Calculated properties

Crystal & Symmetry & Case & Theory & Remark & Result \\
\hline
w-AlN & - & Ru incorporated on the Al sublattice, charge -2, spin 3/2, about C3v symmetry, nucleus: Al with 4 N at 1.87 to 1.91 Å, 5.26 Å from the atom with the most spin, mean of 6 alike & DD-PBE0 on HSE06 geometries & - & ²⁷Al quadrupolar coupling constant 2.24 MHz; Voronoi spin population of the atom 0.002 electrons \\
amorphous Ga-Zn oxide (Ga:Zn = 1:2) & - & Zn atom (neighbours O at 1.87, 1.98, 1.99 and 2.22 Å; nearest metal Zn at 2.72 Å; 3.55 Å from the defect) at interstitial H (charge +1; as a hydroxyl; nearest metals Zn at 2.4 Å, Zn at 2.5 Å, Zn at 2.6 Å, Zn at 3.2 Å and Zn at 3.2 Å) & HSE06 ΔSCF on r²SCAN geometries & not checked against measurements; a learned potential made the glass; without the cell's charged background, about 0.2 eV higher per unit of positive charge & Zn 2p core-level shift (CLS) from the mean Zn binding energy in the pristine film 0.62 eV \\
amorphous InGaZnO_x (In/Ga/Zn molar ratio 2/1/1) & - & O atom (neighbours Ga at 1.83 Å (which has 3 O), Zn at 1.99 Å (4 O), In at 2.18 Å (6 O); 3.35 Å from the defect) at an O vacancy with one H 3.2 Å away (charge 0; as H on metal; the missing O was bonded to 2 Ga and 1 Zn; the metals nearest to the vacant site are Ga at 1.8 Å, In at 1.9 Å, Zn at 1.9 Å, Ga at 3.2 Å and Ga at 3.3 Å) & HSE06 on r²SCAN geometries & a learned potential made the glass; this form is never the stable one in HSE06 & integrated s spin density within the atom's PAW sphere 0.005 electrons; p-projected spin density integrated over the atomic PAW sphere 0.060 electrons \\
a regular Si-Si bond near the interface of SiO2 on Si0.5Ge0.5(001) strained to Si & - & 1.6 Å into the Si0.5Ge0.5 from interface 1 & TASK & one site in one model; shallow levels aren't counted & stable charge state q for E_F anywhere in the Si₀.₅Ge₀.₅ band gap 0.00 e \\
rock-salt MgO & - & B-Li pair (B_Mg–Li_Mg), charge -1, spin 1/2, about Cs symmetry & PBEsol on HSE06 geometries & - & total boron spin population 0.52 electrons; total lithium spin population 0.01 electrons; total magnesium spin population 0.15 electrons; total oxygen spin population 0.32 electrons \\
zinc-blende InP & F-43m & As on In's site, net spin 0 μB at charge +2 and 1 μB at charge +1 & r²SCAN + one-dimensional multiphonon theory with HSE06 coupling & other routes probably dominate; such values missed their lab check badly, and real capture can be far faster & direct multiphonon-emission cross section for valence-band hole capture at 300 K, q = +1 3.1e-18 cm² \\
bare Si(111), with adatoms and rest atoms (2×2) & - & Cl atom (bonded to Si of the surface) of reacted SiCl4 (split into Cl3Si (on Si) and Cl (on Si)), coverage 0.65 per nm² & r²SCAN ΔSCF on r²SCAN+rVV10 geometries & its lab check passed, but had no case like this; the real surface's full reconstruction is left out; other products may be lower & binding energy E_b of the chlorine 2p3/2 level with respect to the vacuum level of the surface without adsorbates (calibrated to one measured line) 203.70 eV \\
α-cristobalite SiO2(101) with 4.9 single silanols per nm² & - & reaction O-InMe(dmp)* + H2O → O-In(OH)(dmp)* + CH4 (co-reactant's ligand exchange; following O-H* + InMe2(dmp) → O-InMe(dmp)* + CH4; the grafted In is bonded to one O of the surface; dmp = 3-dimethylaminopropyl), 1.63 nm² cell & HSE06-D3(BJ)//r²SCAN+rVV10 & not checked against measurements & binding energy of the reactant to the surface (negative if bound) -0.72 eV; net energy change from isolated reactants to isolated products -0.66 eV; energy of the separated products relative to the separated reactants for the best site identified -0.87 eV; ΔE_rxn from separated reactants to products still adsorbed on the surface -0.85 eV; desorption energy of the gas-phase product 0.19 eV \\